First-principles data

## GePb₅C₂ (space group #156)
PBEsol results
V/N: 25.2 Å^3/atom

## Mg₂LuNbO₆ (space group #146)
SevenNet-0 (machine-learned potential) results
V/N: 11.8 Å^3/atom

## Mg₂CdZnSe₄ (space group #8)
PBEsol results
V/N: 25.7 Å^3/atom

## Sc₂ZnC (space group #194)
PET-OMat-S (machine-learned potential) results
V/N: 17.4 Å^3/atom

## NbSeS₄ (space group #15)
HSE06+D3(BJ) results
V/N: 21.3 Å^3/atom

## BeZn4Se2Te3 (space group Cm), at 2 GPa
MACE-MPA-0 (machine-learned potential) results
V/N: 24.9 Å^3/atom

## Ca3CoC4 (space group C2/m)
PBEsol results
V/N: 14.9 Å^3/atom

## YNiP (space group #194)
HSE06 results
V/N: 16.7 Å^3/atom